According to PET-OMat-S (machine-learned potential), a neutral native Pd interstitial (Pd_{i}) in YAgPd6O8 (Pm-3, #200) (32-atom supercell, referenced to the pure elements) has a formation energy of 2.71 eV.